Computed values

Crystal, Symmetry, Theory, Result
rubidium manganese aluminum oxide (RbMn3AlO8), "Cm, no. 8", r2SCAN+U, electron effective mass mn* (density of states) 12 m₀; Nc at 300 K 1.1e+21 cm^-3; ΔE to next CB (same spin) 0.06 eV; hole eff. mass 15 m₀; density-of-states mass md* for holes 9.3 m₀; effective DOS Nv (T = 300 K) 7.1e+20 cm^-3
TlFeTeO6, "P-31c, no. 163", r2SCAN+U shifted to the HSE06 gap, calculated blueshift of the absorption onset from the bandgap 0.77 eV; direct absorption onset at α = 10 μm⁻¹ 3.41 eV; absorption coefficient at 589 nm from direct transitions 0.075 per μm; maximum theoretical PV efficiency for a 0.5-micrometer-thick absorber (direct absorption only) 8.1 %
intermetallic MnPd2Cu, "Fm-3m, no. 225", r²SCAN, rigidity modulus 52.0 GPa; Young modulus 140 GPa; Poisson's ratio ν 0.35; crystallographic density Dx 9.79 g cm⁻³; bulk modulus 155 GPa; universal anisotropic index 3.7
Cd2PaPuO8, Cmmm, r²SCAN, cadmium 4d occupation number per atom 9.9; mean energy of the filled cadmium 4d states measured from the valence band edge -6.40 eV; protactinium 6d occupation number per atom 1.5; mean energy of the filled protactinium 6d states measured from the valence band edge -2.99 eV; protactinium 5f occupation number per atom 1.6; mean energy of the filled protactinium 5f states measured from the valence band edge -1.56 eV
strontium rhodium silicide (Sr2Rh3Si), "R-3m, no. 166", r²SCAN, bulk resistivity times mean free path along the axis where the product is largest 19.3 ×10⁻¹⁶ Ω m²
Th6Si2PTe3, "C2/m, no. 12", r2SCAN+rVV10, Si-site Vzz 0.85 ×10²¹ V/m²; silicon electric field gradient (EFG) asymmetry parameter 0.04; P-site Vzz 0.92 ×10²¹ V/m²; phosphorus electric field gradient (EFG) asymmetry parameter 0.44
Y4AgTe2Se, "P2/m, no. 10", r2SCAN+rVV10, interband imaginary permittivity ε″ at 0.5 eV 40; interband imaginary permittivity ε″ at 0.75 eV 30; interband imaginary permittivity ε″ at 1 eV 23; interband imaginary permittivity ε″ at 1.25 eV 15; interband imaginary permittivity ε″ at 1.5 eV 11; interband imaginary permittivity ε″ at 2 eV 7.4
TlGeVBr6, "P312, no. 149", r2SCAN+U+rVV10, V atomic magnetic moment μ(V) 1.91 μB